DFT results

amorphous multicomponent oxide with In, Ga and Zn cations in a mole ratio of 1:3:2, O atom (bonded to 1 Ga and 2 Zn at 1.85 to 1.93 Å), defect-free, quenched sample 2 by LAK on r2SCAN geometries (remark: such values missed their lab check; a learned potential made the glass) => C_Q (e²qQ/h) of ¹⁷O 3.94 MHz
wurtzite BeO (P63mc), N on O's site, charge -1, no free-carrier scattering, 1e20 defects/cm³ by PBEsol (partly with r2SCAN force constants) + T-matrix and Boltzmann transport (remark: the same calculation in r2SCAN missed its lab check on dopants that give free carriers; the defect's scattering is probably a little low; the change in the bonds probably reaches beyond the atoms calculated) => mode-averaged phonon-defect scattering rate at ν = 3 THz 0.034 ns⁻¹, mode-averaged phonon-defect scattering rate at ν = 4 THz 0.14 ns⁻¹, mode-averaged phonon-defect scattering rate at ν = 6 THz 0.90 ns⁻¹, mode-averaged phonon-defect scattering rate at ν = 8 THz 3.2 ns⁻¹, mode-averaged phonon-defect scattering rate at ν = 12 THz 21 ns⁻¹, mode-averaged phonon-defect scattering rate at ν = 16 THz 22 ns⁻¹
the fcc Cu(001) / Ni-terminated CsCl-type NiAl(001) junction, listed from the bottom up, matched at 5:4 surface cells, strained by up to 0.7%, each crystal's close-packed rows turned from the last one's by 27° by LAK + Landauer transport (remark: the same calculation in r2SCAN missed its lab check on sharp joins of pure metals; an idealized interface) => RA product 0.707 fΩ m², average probability that an electron coming from the lower Cu is reflected 45.4 %, average reflection probability of electrons arriving from the overlying NiAl 39.3 %, Landauer conductance per unit area 0.5989 ×10¹⁵ S/m²
monoclinic ZrO₂, Mg_Zr, charge -1, spin 1/2, about C1 symmetry, nucleus: Mg with 6 O at 2.02 to 2.23 Å, part of the defect, 2.18 Å from the atom with the most spin by DD-PBE0 on HSE06 geometries (remark: this charge is never the stable one; the isotropic part lacks core polarization) => ²⁵Mg Fermi contact term a_iso 1.97 MHz, anisotropic ²⁵Mg hyperfine coupling constant b (A∥ = a + 2b) -0.25 MHz